Computed values

Calculations on TaVB3 in Cmcm with the RPA on the bulk modulus (on r²SCAN's orbitals) yield a random phase approximation (RPA) bulk modulus B of 291 GPa.